Simulation summary

Compound	Case	Functional	Remark	net growth per cycle of cobalt at a deposition temperature of 100 °C [atoms/nm²]	net growth per cycle of cobalt at a deposition temperature of 200 °C [atoms/nm²]	net growth per cycle of cobalt at a deposition temperature of 300 °C [atoms/nm²]	net growth per cycle of cobalt at a deposition temperature of 400 °C [atoms/nm²]
thermal ALD of Co on Co(0001) from Co2(CO)8, then CH3CH2OH	doses: 10 Pa for 2 s then 100 Pa for 10 s, with 5 s purges	a mean-field microkinetic model on RPBE//rev-vdW-DF2 (worse than guessing on published processes)	this model missed its lab check; the model has no sink for the precursor's carbon, so any that stays limits growth; saturation is unsure, as dense layers rebuild the surface; unlimited, CVD-like growth from an endless supply of gas	2300	110000	170000	140000